compound; space group; system; method; result
AlOZr3; No. 63; +1.5% (001) biaxial strain; DFT-HSE06; "DOS near E_F (about ±0.2 eV) 0.411 states/eV per atom; energy difference ΔE with respect to the unstrained lattice 6.046 meV per atom; mean in-plane normal stress in the tension-positive convention 3.704 GPa"
Al3Ga2InSb6; No. 146; -; DFT-r2SCAN; bulk modulus 53 GPa